Simulation summary

We ran HSE on TbS₂ [P2₁/c, No. 14] (wavelength: 193) and found that its 193 nm refractive index calculated with the HSE06 hybrid functional is 2.67 and its HSE06 birefringence at 193 nm is 0.151.

We ran HSE on Sn2MoO6 [P42/mnm] and found that its volume per atom is 12 Å3/atom.

When Pt2MnAl [I4/mmm] is calculated with r²SCAN, the volume per atom is 15 Å3/atom.

When Th₂PbC(202̄1) surface [P6₃/mmc, No. 194] is calculated with r²SCAN, the surface energy per unit area is 1.1 J/m^2.

When CdPo(1 1 0) surface [F4̄3m, No. 216] is calculated with r²SCAN+rVV10, the ionization potential is 5.0 eV.

When the (110) surface of BaSr2UN4 [Fmm2] is calculated with r²SCAN, the surface energy per unit area is 1.1 J/m^2.

When MnP-type RhAs is calculated with isotropic Eliashberg theory in PBEsol, the Tc (isotropic Migdal–Eliashberg) is 0.3 K. Experimentally, it has a superconducting temperature of 0.58 K (B31).

We ran r²SCAN+DMFT at 600 K with a fixed double counting on CoNi₆Al [Fm3̄m, No. 225] (double counting: fixed, bands: r2scan, kelvin: 600) and found that its sensitivity of the electrical resistivity to a factor-of-ten decrease in the assumed scattering rate is 42 % and its paramagnetic DMFT electronic thermal conductivity at 600 K is 40.7 W/m-K.

We ran r²SCAN+DMFT at 600 K with a fixed double counting, paramagnetic, from the conductivity under 0.5 eV on Nb2MnFe3 [P63/mmc] and found that its DMFT plasma energy from the partial conductivity sum rule with a cutoff of 0.5 eV is 4.87 eV.

We ran Boltzmann equation in r²SCAN+rVV10 on ordered In₀.₂₅Ga₀.₇₅As [P4̄3m, No. 215] and found that its r2SCAN Boltzmann-transport lattice thermal conductivity anisotropy (highest/lowest direction) at room temperature is 1.00, its smallest eigenvalue of the κL tensor at room temperature (r2SCAN-BTE) is 24.37 W/m-K, its r2SCAN+vdW average phonon linewidth-to-frequency ratio at room temperature is 0.7 % and its lattice thermal conductivity (κxx + κyy + κzz)/3 at room temperature (r2SCAN, BTE) is 24.37 W/m-K.

When Hf₂ZrGeO₈ [I4̄2m, No. 121] is calculated with a fit to the RPA's screening (on r²SCAN's bands), the range-separation parameter of the model dielectric function is 1.50 Å⁻¹.

We ran GGA-PBEsol on Zr₄CN [Imma, No. 74] (remark: the magnetic order is undecided) and found that its largest site-resolved magnetic moment is 0.02 Bohr magnetons, its saturation magnetic polarisation Js is 0.03 T and its magnitude of the spin polarization at the Fermi level is 12 %.